According to DFT-PBE, the (100) GeSc<sub>2</sub>Se<sub>2</sub>Te<sub>2</sub> surface in Imm2, #44 (8.4 Å thick) has an IP of 4.60 eV.
According to HSE06@PBE, AgTaO<sub>3</sub> in R-3c, #167 has a calculated band gap of 3.74 eV.
At the DFT-r2SCAN level, neutral V<sub>Al</sub> (site 1 of 2) in LaYAl<sub>6</sub> in P-6m2, #187 (48-site supercell) shows a mean outward displacement of first-shell atoms from the defect site of -0.013 angstrom and a maximum change in position of a host atom of 0.115 angstrom.
According to MACE-MPA-0 (machine-learned potential), Cd<sub>4</sub>HgTe<sub>5</sub> in R3m, #160 has a formation enthalpy of -0.43 eV/atom.
According to rev-vdW-DF2, α-PbO in P4/nmm (remark: doubtful) has a length of lattice vector c of 5.040 angstrom. Experiment gives it c = 5 Å (red, tetragonal, X-ray diffraction).
According to DFT-PBEsol, the (11-20) CdPbSeTe surface in P3m1, #156 (11.6 Å thick) has a surface energy per unit area of 0.18 J/m^2.
According to DFT (LDA), a two-dimensional crystal of Ge<sub>2</sub>WCrTe<sub>6</sub> in R3, #146 (2 layers thick) has a N(E) within ~0.2 eV of E<sub>F</sub> of 0.751 states/eV per atom, a spin polarisation near the Fermi level of -0.59 % and a largest single-site spin moment (m<sub>max</sub>) of 2.920 μB.
At the rev-vdW-DF2 level, a two-dimensional crystal of α-SnSe (layer count 1) shows a mean NN distance of 2.722 angstrom, a thickness t measured between outermost atomic centres of 2.803 angstrom, a lattice parameter a of 4.271 angstrom and a cell length b of 4.341 angstrom.
At the DFT-PBE level, rutile VO<sub>2</sub> shows a total magnetic moment per atom of 0.33 Bohr magnetons per atom.
At the DFT-PBEsol level, ZrPtGe in F-43m, #216 shows a lattice parameter a of 6.128 angstrom, a crystallographic density D<sub>x</sub> of 10.36 g/cm^3, a mean NN distance of 2.654 angstrom and an avg. distance from Zr to its 4 NNs of 2.654 angstrom.
According to GFN1-xTB (tight binding), MgZnGa<sub>4</sub>O<sub>8</sub> in F-43m, #216 has an isotropic aggregate V<sub>S</sub> of 2.695 km/s and a Debye temperature (elastic) of 400.4 K.
At the MACE-MPA-0 (machine-learned potential) level, the (100) surface of ZrSnTe in P4/nmm (6.2 Å film) shows a surface energy per unit area of 0.85 J/m^2.
At the PW91 level, FeB-type TiSi in Pnma, #62 shows a N(E) within ~0.2 eV of E<sub>F</sub> of 0.300 states/eV per atom.
At the DFT-r2SCAN level, neutral H<sub>i</sub> in MoAl<sub>5</sub> in P6<sub>3</sub>22, #182 (Al-rich case, periodic cell with 36 atoms) shows a formation energy E<sub>f</sub> of 0.66 eV.
According to DFT-PBEsol, Ga<sub>2</sub>AsCl in Pmn2<sub>1</sub>, #31 has a harmonic mean of the directional hole effective masses of 0.619 m_e.
At the Stillinger-Weber (force field) level, the (11-20) CdZn<sub>2</sub>SSe<sub>2</sub> surface in P3m1, #156 (10.1 Å thick) shows a surface energy per unit area of 0.93 J/m^2.
At the optB88-vdW level, PdTe2 in P-3m1 (remark: doubtful: it includes the strain energy of another functional's geometry) shows a formation enthalpy of -0.21 eV/atom. In the lab, PdTe2 (P-3m1) shows a formation enthalpy of -75.75 kJ/mol (298.15 K, solution calorimetry).
At the DFT-PBEsol level, the (10-10) TaNb<sub>2</sub>C<sub>3</sub> surface in P-3m1, #164 (8.2 Å thick) shows a calculated band gap of 0.00 eV.
According to DFT-PBEsol, Na<sub>Ca</sub> in CaScPt<sub>4</sub> in F-43m, #216 (1 out of 4) has a lattice parameter a of 7.499 angstrom, an average of the 16 shortest interatomic distances from the doping site of 3.105 angstrom and a relative change in mean atomic volume of -0.531 %.
At the r²SCAN+D3(BJ) level, a two-dimensional crystal of Tl<sub>2</sub>O in R-3m, #166 (4 layers thick) shows a conduction band minimum below the vacuum level of 3.85 eV.
According to MACE-MPA-0 (machine-learned potential), SrCaTiSnO<sub>6</sub> in Pmmm, #47 has a highest Gamma-point phonon wavenumber of the calculated cell of 780.7 cm-1.
At the DFT-PBE level, K<sub>4</sub>ZnAsP in R3m, #160 (remark: doubtful) shows a static dielectric constant ε<sub>0</sub> of 8.9.
At the DFT-PBE level, the (010) surface of GaAl4As5 in Cm (4.0 Å film) shows a calculated smallest valence-to-conduction band gap at the same k-point of 2.071 eV.
According to PW91, CoCu in P-6m2, #187 has a total magnetic moment per atom of 0.76 Bohr magnetons per atom.